Computed values

* monoclinic HfO2 [P21/c], tantalum–carbon defect pair (Ta_Hf–C_O), charge-state-specific ground-state geometry: DD-r2SCAN (remark: not checked against measurements) transition level ε(−1/−2) measured from the VBM 6.03 eV, pressure derivative of the (-1/-2) level position above the valence-band maximum 30 meV/GPa, rate of change with pressure of E_C − E_T for the (-1/-2) level -22 meV/GPa
* (10-14) facet of MnCl2, reaction Mn* + 2 Cl* + H2(g) → Mn vacancy + MnHCl(g) + HCl(g) at a top Mn atom (originally bonded to 5 Cl), lateral cell area of 1.58 nm²: RPBE//r2SCAN+rVV10 (remark: r2SCAN+rVV10 missed its lab check on which materials etch) net reaction energy per atom removed 2.71 eV
* 3C-SiC [F-43m], phosphorus–boron defect pair (P_Si–B_C), 3C polytype, charge 0, C3v symmetry, atom: the defect's B, with 1 P and 3 Si as neighbours: HSE06 at r2SCAN's lattice Einstein wavenumber ν̃_E in the stiffest direction with the remaining atoms held fixed 823 1/cm
* shorted metal-ferroelectric-metal structure of Pca2_1 HfO2(001) with Zr-terminated ZrB2(0001) as top and bottom electrodes, 8 cation layers thick, AlB2-type ZrB2 strained to match the film, abrupt interfaces, single domain, polarization referenced to cubic fluorite: PBEsol on r2SCAN+rVV10 geometries (remark: the same calculation in HSE06 missed its lab check) Schottky barrier for electrons Φ_Bn (P away from the contact) 0.99 eV, E_C − E_F at the interface that the polarisation points towards 0.38 eV, hole barrier Φ_h at the interface with negative bound polarization charge 3.36 eV, hole injection barrier at the electrode to which the polarization points 3.97 eV
* amorphous In-Ga-Zn oxide (In:Ga:Zn = 3:2:1), O atom (bonded to 1 In and 2 Ga at 1.86 to 2.26 Å), defect-free, quenched sample 7: r2SCAN (remark: such values missed their lab check; a learned potential made the glass) NQCC C_Q for ¹⁷O 4.35 MHz, η (EFG) 0.38
* amorphous indium gallium zinc oxide with an atomic ratio of In:Ga:Zn = 2:1:1, In atom (with a share of the trapped electrons; neighbours O at 2.11, 2.18, 2.24, 2.33 and 2.38 Å; nearest metal Ga at 2.65 Å; 1.95 Å from the defect) at an O vacancy with one H 2.9 Å away (charge -1; as H on metal; the missing O was bonded to 2 In, 1 Ga and 1 Zn; the metals nearest to the vacant site are Ga at 1.6 Å, In at 1.9 Å, Zn at 2.3 Å, In at 2.3 Å and Zn at 3.0 Å): r2SCAN (remark: not checked against measurements; a learned potential made the glass; it may ionize in a larger cell; metals trap two of the electrons, and in HSE06 such forms are almost never as stable as charge +1; without the cell's charged background, about 0.2 eV higher per unit of positive charge; with the core hole its sign may differ) In 1s XPS binding energy shift (initial-state approximation) referenced to the mean of all In sites in the defect-free film -0.12 eV, change in the atom's initial-state In 1s binding energy on introducing the defect 0.25 eV
* amorphous indium gallium zinc oxide with an atomic ratio of In:Ga:Zn = 2:1:3, O atom (bonded to 1 In and 3 Zn; 3.07 Å from the defect) at an O vacancy holding two H (charge +2; as one H on metal and a hydroxyl; the missing O was bonded to 3 In and 1 Zn; nearest metals In at 2.0 Å, Zn at 2.3 Å, In at 2.4 Å, In at 2.8 Å and Zn at 2.8 Å): r2SCAN (remark: such values missed their lab check; a learned potential made the glass) NQCC C_Q for ¹⁷O 2.15 MHz, η (EFG) 0.88
* interstitial N at the Σ5 (310)[001] symmetric tilt grain boundary in bcc Mo, one N atom per 0.31 nm² of boundary, pulled along its normal at 0 K with the lateral lattice held, 52-site bicrystal 5.2 Å across at its narrowest with boundaries 13 Å apart, strain counted from the clean bicrystal's length, tension positive: RPBE (remark: a rearranged structure's, as it has already given way in part) normal stress σ_n (ε = 9%) 19.7 GPa, normal stress σ_n (ε = 12%) 24.0 GPa, normal stress σ_n (ε = 12.75%) 24.2 GPa
* a Si dangling bond (backed by three O) near the interface of SiO2 on Si(110), 4.3 Å into the amorphous SiO2 from interface 2, total charge 0, reaction: Si• + H2O → Si-OH + H: LC-ωPBE (remark: one path at one site in one model; an end point may not be fully relaxed; the path dips below its start; not checked against measurements) energy difference between final and initial states, E_f − E_i -0.52 eV
* RuOF4 on H/Ru(0001) at an H precoverage of 11.8 atoms/nm², simulation cell of 1.02 nm² in the surface plane: RPBE//rev-vdW-DF2 (remark: the same calculation in rev-vdW-DF2 missed its lab check on clean surfaces) adsorption energy, with more negative values meaning stronger binding -1.27 eV, E_ads − E_ads(clean surface), positive if weaker 1.71 eV
* α-cristobalite SiO2(101) with 4.9 single silanols per nm², reaction O-GeCl3* + Sb(SiMe3)3 → O-GeCl2(Sb(SiMe3)2)* + SiMe3Cl (ligand swap with a co-reactant; following O-H* + GeCl4 → O-GeCl3* + HCl; the grafted Ge is bonded to one O of the surface), 1.63 nm² cell: r2SCAN+rVV10 (remark: not checked against measurements) reaction energy with both reactants and products at infinite separation -1.36 eV, best-site reaction energy including product desorption, from separated reactants to separated products (best of the sites found) -1.61 eV, reaction energy to the adsorbed product state, referenced to the separated reactants, before desorption -1.99 eV, energy of desorption of the gaseous product 0.63 eV
* hydroxylated hexagonal La2O3(0001), with 10.0 OH per nm², surface O atom (bonded to H and La, and to Al of the adsorbate; donating an H bond to O; 0.4 Å above the adsorbate-free surface's top heavy atom) beside the adsorbed product of the step O-H* + O-AlEt2* → (O)2AlEt* + C2H6 (earlier: AlEt3 monomer binds at O-H and loses Et as C2H6), coverage 0.83 per nm²: r2SCAN on r2SCAN+rVV10 geometries (remark: one of several forms of this termination; the surface is metastable, as it has a lower form; the product may have lower forms; a little less sure, as it converged slowly) Bader charge of O with the core hole (hole charge included) -0.90 e
* Zn on Hf's site near the interface of amorphous HfO2 on amorphous InGa3Zn2O8, 2.5 Å into the amorphous HfO2 from interface 2, at a site bonded to 6 O, Fermi level at the VBM of amorphous InGa3Zn2O8, against hcp Zn and hcp Hf: r2SCAN (remark: one site in one model; includes a wider rearrangement of the stack; not converged with the cell's size; not checked against measurements) formation energy (q = 0) 8.32 eV
* amorphous In-Zn oxide (In:Zn = 5:1), O atom (of a hydroxyl; neighbours In at 2.24 Å (which has 6 O), In at 2.37 Å (6 O), In at 2.46 Å (6 O); H at 0.971 Å; 0.97 Å from the defect) at interstitial H (charge +1; as a hydroxyl; nearest metals In at 2.7 Å, Zn at 2.7 Å, In at 2.8 Å, In at 2.9 Å and In at 3.2 Å): LAK with a full core hole on r2SCAN geometries (remark: such values missed their lab check; a learned potential made the glass; includes a lasting rearrangement of the glass) change in oxygen K-edge X-ray absorption onset energy from that of the same atom without the defect 1.29 eV, change in oxygen K-edge X-ray absorption centroid energy from that of the same atom without the defect 0.84 eV
* bixbyite In2O3 [Ia-3], Ag on In's site, charge +1, spin 1/2, on the In site with 6 O at a mean 2.18 Å, about Ci symmetry, nucleus: In with 6 O at 2.13 to 2.22 Å, 3.87 Å from the atom with the most spin, mean of 2 alike: HSE06 ∫(ρ↑ − ρ↓) dV over the atom's Voronoi cell 0.000 electrons, s contribution to the site's PAW-sphere spin magnetisation -0.002 electrons, p contribution to the site's PAW-sphere spin magnetisation -0.001 electrons, d-projected spin magnetization within the atom's PAW sphere 0.002 electrons
* Ge_Hf defect in a Mo(110)/monoclinic HfO2(010)/Mo(110) capacitor (O excess of 5.6 nm⁻²), 2.8 Å from the electrode surface plane at interface 1, coordinated by 7 O, 9.4×10¹³ cm⁻²: PBEsol (remark: one site in one model; includes another atom's leaving its site; not checked against measurements) energy of formation with respect to germanium and hexagonal close-packed hafnium, evaluated at the electrode Fermi level 5.20 eV